DFT results

r2SCAN+rVV10 gives the band of the bend of OH bonded to Si (mixed with the Si-O stretch of OH bonded to Si; motion of the slab's own bonds; 2 modes per cell) at the reacting site before the step O-H* + SiMe3Cl → O-SiMe2Cl* + CH4 on α-cristobalite SiO2(101) with 4.9 single silanols per nm² (1.6 nm² cell) (remark: not checked against measurements) an infrared intensity I_⊥ (per cell, field perpendicular to the surface plane) of 2.3 km/mol.